DFT results

| Formula | System | Theory | Remark | s-orbital spin population in the atom's PAW sphere [electrons] | p-orbital spin population in the atom's PAW sphere [electrons] | net spin of d character in the atom's projector augmented-wave sphere [electrons] |
|---|---|---|---|---|---|---|
| amorphous InGaZnO4 of low density (4.75 g/cm³) | In atom (neighbours O at 2.06, 2.14, 2.14, 2.17 and 2.26 Å; nearest metal Zn at 3.20 Å; 5.04 Å from the defect) at an O vacancy (charge +1; the missing O was bonded to 1 In, 1 Ga and 1 Zn; nearest metals In at 1.7 Å, Zn at 1.9 Å, Ga at 2.7 Å, Zn at 2.9 Å and Zn at 3.6 Å) | DFT (r2SCAN) | a learned potential made the glass; this form is never the stable one in HSE06 | 0.005 | 0.003 | 0.001 |